Simulation summary

Mg4PdAg (P4/mmm); MACE-MPA-0 (machine-learned potential) (remark: doubtful: it relaxed to a cell whose proportions differ from the given one's by over 8%); bulk modulus K: 52 GPa
Y6Al2C (Fm-3m); r2SCAN meta-GGA; bulk modulus K: 61 GPa
ZrSiC2 (P6_3mc); GGA-PBEsol; bulk modulus K: 166 GPa
Mo3Te5Se (R3); rVV10; bulk modulus K: 40 GPa
BaSrRhGe (R3m); PET-MAD-S 1.6 (machine-learned potential); bulk modulus K: 23 GPa
Fr5CuO2Se (P4/mmm); GGA-PBEsol; bulk modulus K: 21 GPa
Tl3PS3 (R3m); PET-OMat-S (machine-learned potential); bulk modulus K: 14 GPa
NiAlP (F-43m); GGA-PBEsol; bulk modulus K: 147 GPa
RaGa2Br6 (R3); HSE06+D3(BJ); bulk modulus K: 10 GPa
Mg2Ga3 (R-3m); GGA-PBEsol; bulk modulus K: 54 GPa
Pb6SSe5 (C2/m); PET-OMAD-S (machine-learned potential); bulk modulus K: 48 GPa
MgZr2N (R3m); PET-OMat-S (machine-learned potential); bulk modulus K: 82 GPa